Simulation summary

Q: What does DD-PBE0 on HSE06 geometries give for interstitial Ir in monoclinic HfO2 in P21/c (charge 0, spin 1/2, about C1 symmetry, nucleus: Hf with 7 O at 2.11 to 2.25 Å and 1 Ir at 2.51 Å, 2.51 Å from the atom with the most spin) (remark: hardly checked against measurements for such a metal; this charge is never the stable one; the isotropic part lacks core polarization)?
A: The isotropic ¹⁷⁷Hf hyperfine coupling a is -11.9 MHz and the axial ¹⁷⁷Hf hyperfine coupling b (A∥ = a + 2b) is -0.82 MHz.